First-principles data

kotulskite (PdTe) (space group P63/mmc), Au substituting for Pd, 1 in 16; DFT-PBEsol; density of states within about 0.4 eV of the Fermi level: 0.497 states/eV per atom
In2PAs (space group P3m1), (11-20) surface, 4.2 Å film; DFT (LDA); ionization potential: 5.56 eV
Al2CS (space group R3m), Ge substituting for Al (3-fold site), 7.14% Ge; DFT-HSE06 (remark: doubtful); net spin moment of the cell: 0.250 μB; largest spin moment on one atom: 0.050 μB
Cd$_{3}$Br$_{4}$Cl$_{2}$ (space group P$\bar{1}$, #2), 2D sheet, 2 layers; r2SCAN+D3(BJ); electron affinity: 3.85 eV
beta-carborundum, (1 1 0) surface plane, 12.4 Å film, hydrogen-capped; DFT-PBE; ionization potential: 5.07 eV
Cs$_{4}$Pb$_{4}$Br$_{11}$Cl (space group Pm, #6); DFT-PBEsol; mean electron mass: 0.67 electron masses
Cu$_{3}$Al (space group P2$_{1}$/m, #11), (0 1 0) surface plane, 8.1 Å film; PBE+D3 (remark: doubtful: it includes the strain energy of another functional's geometry); surface energy: 2.16 J/m²
LaSiGeTaO$_{8}$ (space group I$\bar{4}$m2, #119); DFT-PBE; energy of formation: -2.54 eV per atom